Calculated properties

The Si–C complex (Si_B–C_B) in c-BN (charge +1, spin 1/2, about Cs symmetry, nucleus: B with 4 N at 1.55 to 1.61 Å, 2.58 Å from the atom with the most spin, mean of 2 alike) was studied in r2SCAN on HSE06 geometries (remark: this charge is never the stable one), where its ¹¹B quadrupolar coupling constant CQ equals 0.55 MHz and its N↑ − N↓ in the atom's Voronoi cell equals 0.009 electrons.